With DD-PBE0 on HSE06 geometries, we obtain for the Hg_Ga defect in wurtzite GaN (charge 0, spin 1/2, about Cs symmetry, nucleus: Ga with 4 N at 1.92 to 1.96 Å, 5.18 Å from the atom with the most spin, mean of 2 alike) (remark: the isotropic part lacks core polarization) an isotropic ⁶⁹Ga hyperfine coupling a of -10.6 MHz and an axial ⁶⁹Ga hyperfine coupling b (A∥ = a + 2b) of 2.07 MHz. Calculations on the Ca_Ga–V_Ga center in β-Ga2O3 [C2/m, No. 12] (charge -1, spin 1/2, on the Ga site with 4 O at a mean 1.84 Å and the Ga site with 6 O at a mean 2.00 Å, about C1 symmetry, nucleus: Ga with 6 O at 1.93 to 2.18 Å, 2.18 Å from the atom with the most spin) with DD-PBE0 on HSE06 geometries (remark: the isotropic part lacks core polarization) yield an isotropic ⁶⁹Ga hyperfine coupling a of -12.0 MHz and an axial ⁶⁹Ga hyperfine coupling b (A∥ = a + 2b) of 1.87 MHz.